* AgBa2Tl2O6 (space group I4/mmm): r²SCAN, for the best-conducting or the mean polarisation photon energy at which the interband ε2 reaches 1 for the best-conducting or the mean polarization 2.54 eV, lowest plasmon energy ħω_p (highest-conductivity or averaged polarization) 1.41 eV
* ScCsBr3 (space group P63/mmc): r²SCAN+rVV10, for the best-conducting or the mean polarisation photon energy at which the interband ε2 reaches 1 for the best-conducting or the mean polarization 0.33 eV, lowest plasmon energy ħω_p (highest-conductivity or averaged polarization) 1.71 eV
* AuNaCs (space group Cmcm): r²SCAN, for the best-conducting or the mean polarisation photon energy at which the interband ε2 reaches 1 for the best-conducting or the mean polarization 0.41 eV
* TaBr2F2 (space group Cmmm): r²SCAN, for the best-conducting or the mean polarisation photon energy at which the interband ε2 reaches 1 for the best-conducting or the mean polarization 4.16 eV, lowest plasmon energy ħω_p (highest-conductivity or averaged polarization) 1.99 eV
* Sc2SnC (space group P63/mmc): r²SCAN, for the best-conducting or the mean polarisation photon energy at which the interband ε2 reaches 1 for the best-conducting or the mean polarization 0.56 eV, lowest plasmon energy ħω_p (highest-conductivity or averaged polarization) 13.93 eV
* Ca2N (dicalcium nitride) (space group P-3m1): r²SCAN, for the best-conducting or the mean polarisation photon energy at which the interband ε2 reaches 1 for the best-conducting or the mean polarization 2.05 eV, lowest plasmon energy ħω_p (highest-conductivity or averaged polarization) 1.51 eV
* Ga3HfN4 (space group P3m1): r²SCAN, for the best-conducting or the mean polarisation photon energy at which the interband ε2 reaches 1 for the best-conducting or the mean polarization 0.52 eV
* Li2Sb (space group P-62m): r²SCAN, for the best-conducting or the mean polarisation photon energy at which the interband ε2 reaches 1 for the best-conducting or the mean polarization 0.91 eV, lowest plasmon energy ħω_p (highest-conductivity or averaged polarization) 2.95 eV
* AlSrGe (space group P-6m2): r²SCAN, for the best-conducting or the mean polarisation photon energy at which the interband ε2 reaches 1 for the best-conducting or the mean polarization 0.80 eV, lowest plasmon energy ħω_p (highest-conductivity or averaged polarization) 12.57 eV
* rock salt gallium telluride (space group Fm-3m): r²SCAN+rVV10, for the best-conducting or the mean polarisation photon energy at which the interband ε2 reaches 1 for the best-conducting or the mean polarization 1.42 eV, lowest plasmon energy ħω_p (highest-conductivity or averaged polarization) 1.59 eV
* Li7Ge2 (space group Cmmm): r²SCAN, for the best-conducting or the mean polarisation photon energy at which the interband ε2 reaches 1 for the best-conducting or the mean polarization 0.51 eV
* Ag3K2BH4 (space group P3): r²SCAN+rVV10, for the best-conducting or the mean polarisation photon energy at which the interband ε2 reaches 1 for the best-conducting or the mean polarization 0.48 eV, lowest plasmon energy ħω_p (highest-conductivity or averaged polarization) 3.09 eV
* Na3PoTe2 (space group Cmcm): r²SCAN+rVV10, for the best-conducting or the mean polarisation photon energy at which the interband ε2 reaches 1 for the best-conducting or the mean polarization 4.66 eV, lowest plasmon energy ħω_p (highest-conductivity or averaged polarization) 3.92 eV
* TeI4F2 (space group I4/mmm): r²SCAN, for the best-conducting or the mean polarisation photon energy at which the interband ε2 reaches 1 for the best-conducting or the mean polarization 4.42 eV, lowest plasmon energy ħω_p (highest-conductivity or averaged polarization) 3.51 eV
* CdHg2SbF6 (space group P-31m): r²SCAN+rVV10, for the best-conducting or the mean polarisation photon energy at which the interband ε2 reaches 1 for the best-conducting or the mean polarization 0.79 eV, lowest plasmon energy ħω_p (highest-conductivity or averaged polarization) 4.56 eV
* SbI2F6 (space group Fmmm): r²SCAN, for the best-conducting or the mean polarisation photon energy at which the interband ε2 reaches 1 for the best-conducting or the mean polarization 6.88 eV, lowest plasmon energy ħω_p (highest-conductivity or averaged polarization) 4.30 eV
* GaCaSi (space group P-6m2), wavelength: 555, thickness: 10: PBEsol, for the best-conducting or the mean polarisation photon energy at which the interband ε2 reaches 1 for the best-conducting or the mean polarization 0.63 eV
* KTh2Se4S2 (space group Immm): r²SCAN+rVV10, for the best-conducting or the mean polarisation photon energy at which the interband ε2 reaches 1 for the best-conducting or the mean polarization 1.76 eV, lowest plasmon energy ħω_p (highest-conductivity or averaged polarization) 15.45 eV
* NaCl-type tin antimonide: r²SCAN, for the best-conducting or the mean polarisation photon energy at which the interband ε2 reaches 1 for the best-conducting or the mean polarization 0.60 eV
* SnBa2SbO6 (space group Fm-3m): r²SCAN, for the best-conducting or the mean polarisation photon energy at which the interband ε2 reaches 1 for the best-conducting or the mean polarization 0.62 eV, lowest plasmon energy ħω_p (highest-conductivity or averaged polarization) 1.88 eV
* ordered Sr0.5Ca0.5CuO2 (space group P4/mmm): r²SCAN, for the best-conducting or the mean polarisation photon energy at which the interband ε2 reaches 1 for the best-conducting or the mean polarization 1.84 eV, lowest plasmon energy ħω_p (highest-conductivity or averaged polarization) 2.22 eV
* Au2SbP2 (space group C2/m): r²SCAN, for the best-conducting or the mean polarisation photon energy at which the interband ε2 reaches 1 for the best-conducting or the mean polarization 0.32 eV
* HgCa2N (space group P-3m1): r²SCAN+rVV10, for the best-conducting or the mean polarisation photon energy at which the interband ε2 reaches 1 for the best-conducting or the mean polarization 0.54 eV, lowest plasmon energy ħω_p (highest-conductivity or averaged polarization) 2.41 eV
* Cu2BaKP2 (space group P-3m1): r²SCAN+rVV10, for the best-conducting or the mean polarisation photon energy at which the interband ε2 reaches 1 for the best-conducting or the mean polarization 0.47 eV, lowest plasmon energy ħω_p (highest-conductivity or averaged polarization) 11.98 eV
* NbBr2F (space group C2/m): r²SCAN, for the best-conducting or the mean polarisation photon energy at which the interband ε2 reaches 1 for the best-conducting or the mean polarization 4.63 eV, lowest plasmon energy ħω_p (highest-conductivity or averaged polarization) 1.49 eV
* δ-yttrium dihydride: r²SCAN+rVV10, for the best-conducting or the mean polarisation photon energy at which the interband ε2 reaches 1 for the best-conducting or the mean polarization 2.06 eV, lowest plasmon energy ħω_p (highest-conductivity or averaged polarization) 1.68 eV
* Hf2InN3 (space group R-3m): r²SCAN+rVV10, for the best-conducting or the mean polarisation photon energy at which the interband ε2 reaches 1 for the best-conducting or the mean polarization 0.78 eV, lowest plasmon energy ħω_p (highest-conductivity or averaged polarization) 0.51 eV
* Cs4Br3F2 (space group P-1): r²SCAN, for the best-conducting or the mean polarisation photon energy at which the interband ε2 reaches 1 for the best-conducting or the mean polarization 1.62 eV, lowest plasmon energy ħω_p (highest-conductivity or averaged polarization) 2.41 eV
* Bi2Cs2O5 (space group P4/mmm): r²SCAN, for the best-conducting or the mean polarisation photon energy at which the interband ε2 reaches 1 for the best-conducting or the mean polarization 1.20 eV, lowest plasmon energy ħω_p (highest-conductivity or averaged polarization) 2.00 eV
* Th2RbSe6 (space group Immm): r²SCAN+rVV10, for the best-conducting or the mean polarisation photon energy at which the interband ε2 reaches 1 for the best-conducting or the mean polarization 1.58 eV, lowest plasmon energy ħω_p (highest-conductivity or averaged polarization) 12.12 eV